| crystal | symmetry | case | method | remark | result |
|---|---|---|---|---|---|
| tetragonal La<sub>3</sub>O<sub>2</sub>Sn | No. 139 | neutral La vacancy (VLa) (4-fold site), 30-atom supercell, referenced to the pure elements | optPBE-vdW | doubtful: it includes the strain energy of another functional's geometry | formation energy 0.0 eV |
| orthorhombic Ti<sub>2</sub>W<sub>5</sub> | No. 69 | Zr on the Ti site (ZrTi), dopant: Zr, 12.5% | r2SCAN | - | lattice constant a 3.180 Å; lattice constant b 4.520 Å; lattice constant c 31.52 Å; mean distance from the doped site to its 8 nearest neighbours 2.789 Å; change in volume per atom 0.998 % |
| rhombohedral LaNiO<sub>3</sub> | - | (11-20) facet, 5.4 Å thin film | PBEsol | - | work function 5.4 eV |
| AuNi<sub>2</sub>Zn | - | (100)-oriented film, thickness ≈ 8 Å, indices referred to the ordered cell, Ag substituted for the outermost Au | r2SCAN | - | theoretical band gap 0.0 eV |
| orthorhombic CrGaS<sub>3</sub> | No. 36 | - | vdW-DF2 | - | magnetic moment 0.6 μB per atom |
| triclinic O<sub>7</sub>Ti<sub>2</sub>V<sub>2</sub> | No. 2 | (0 1 0) facet, 5.0 Å thin film | r2SCAN+rVV10 | - | magnetic moment 0.4 μB per atom |
| YPdAs2 | P4/nmm | (101) surface, 11.1 Å film | HSE06 | - | work function 4.6 eV |
| IrNbTiV | - | (110)-oriented film, ~13 Å thick, outermost Ir replaced by Pt | optB88-vdW | - | density of states within about 0.2 eV of the Fermi level 0.842 states/eV per atom |
| tetragonal AgAl<sub>5</sub>Co<sub>4</sub> | No. 123 | (1 1 0) facet, 4.0 Å thin film | HISS | - | density of states within about 0.2 eV of the Fermi level 0.353 states/eV per atom |
| orthorhombic ordered Sc<sub>0.875</sub>Al<sub>0.125</sub>N | No. 47 | C on the N site (CN) (site 1 of 4), 1 in every 16 substituted | MACE-MPA-0 (machine-learned potential) | - | substitution energy 3.3 eV |
| Li2AcBS4 | I-42m | (100) surface, 9.5 Å film | r2SCAN | - | surface energy 0.8 J/m² |
| monoclinic ordered In<sub>1.5</sub>Ga<sub>1.5</sub>NAs<sub>2</sub> | No. 8 | P on the N site (PN), 1 in every 6 substituted | LDA | doubtful: it includes the strain energy of another functional's geometry | substitution energy -0.2 eV |
| hexagonal WN<sub>2</sub> (tungsten dinitride) | No. 181 | (11-20) facet, 9.7 Å thin film | LDA | - | work function 5.3 eV |
| trigonal Hf<sub>3</sub>S<sub>5</sub>Te | No. 157 | neutral Hf vacancy (VHf), 54-atom supercell | PBEsol | doubtful: the cell, or its vacuum, may be too small for this result | net spin moment of the cell 0.000 μB; largest spin moment on one atom 0.000 μB |
| monoclinic Ba<sub>2</sub>CuO<sub>8</sub>P<sub>2</sub> | No. 12 | - | HSE06 | not the ground state | theoretical band gap 3.7 eV |
| tetragonal InRu<sub>4</sub>Sc<sub>5</sub> | No. 123 | (1 0 1) facet, 9.4 Å thin film | r2SCAN+rVV10 | - | surface energy 2.3 J/m² |